Computed values

We ran r2SCAN meta-GGA on Co₂RuGaC (P4/mmm) and found that its log moment slope with log volume is 2.32 and its hydrostatic bulk modulus is 224 GPa.

When Pd₂PtAu₂ (R3̄m) is calculated with r2SCAN meta-GGA, the log moment slope with log volume is 3.47 and the hydrostatic bulk modulus is 182 GPa.